Simulation summary

r²SCAN predicts that a (211) slab of ScAgSn$_{2}$ (P4/mmm) has a work function of 3.99 eV.
r²SCAN gives a (221) slab of Cu3Au-type Mg$_{3}$In a work function of 3.78 eV.
r²SCAN predicts that a (010) slab of Sc$_{2}$SiS (Cmcm) has a work function of 3.25 eV.
r²SCAN predicts that a (111) slab of In$_{5}$Se (C2/m) has a work function of 4.03 eV.